With r2SCAN meta-GGA, we obtain for y-yttrium disilicate (remark: has imaginary modes) a most imaginary phonon frequency of -29 cm^-1, a largest phonon frequency in the Brillouin zone of 1114 cm^-1 and a highest longitudinal-optic mode frequency at the Brillouin zone centre of 1114 cm^-1. With r2SCAN+U, we obtain for PdFeCa<sub>2</sub>O<sub>6</sub> in C2/m, #12 (remark: has imaginary modes) a most imaginary phonon frequency of -120 cm^-1.